First-principles data

At the HSEsol level, the (11-20) surface of Y3AlN4 (#166) (slab thickness = 5.0 Å) shows an ionisation energy of 3.38 eV.

At the PET-OMAD-S (machine-learned potential) level, Al2NP (P3m1) shows a volume of 15.0 Å³ per atom.